[HSE06-D3(BJ)//r²SCAN+rVV10] low-cristobalite SiO2(101) carrying 4.9 single (Q³) SiOH groups per 100 Å², reaction O-Si(OEt)3* + H2O2 → O-Si(OEt)2(OOH)* + EtOH (co-reactant's ligand exchange; following O-H* + Si(OEt)4 → O-Si(OEt)3* + EtOH; the grafted Si is bonded to one O of the surface), simulation box cross-sectional area: 1.63 nm2: computed gap between the highest occupied and lowest unoccupied levels of the unreacted thin slab (surface states included) = 7.08 eV, highest occupied level of the slab relative to the vacuum level before the reaction = -7.99 eV, E_LUMO of the slab vs. vacuum (before the step) = -0.90 eV, computed E_LUMO − E_HOMO of the thin slab after the step (surface states counted, any volatile product removed) = 7.05 eV, highest occupied orbital energy E_HOMO of the reacted slab (vacuum level at zero, any gaseous product desorbed) = -8.32 eV, vacuum-referenced LUMO level of the slab after the step and desorption of any gaseous product = -1.27 eV